Calculated properties

Sr5MgO6 in C2/m by GGA-PBEsol -> bulk modulus 97 GPa